{"compound": "amorphous Ga-Zn oxide (Ga:Zn = 1:1)", "system": "Zn atom (with a share of the trapped electrons; neighbours O at 1.93, 2.00 and 2.12 Å; nearest metal Ga at 2.56 Å; 1.77 Å from the defect) at an O vacancy (charge 0; the missing O was bonded to 1 Ga and 2 Zn; nearest metals Ga at 1.5 Å, Zn at 1.8 Å, Zn at 2.1 Å, Ga at 2.8 Å and Ga at 3.3 Å)", "method": "DFT-r2SCAN", "remark": "a learned potential made the glass", "increase in s-electron count within the atomic sphere relative to the same atom without the defect": 0.06}